rocksalt lithium iodide by r2SCANh → TO phonon frequency at Γ 122 cm⁻¹; vs experiment: zone-centre TO phonon = 144 cm⁻¹ (NaCl structure)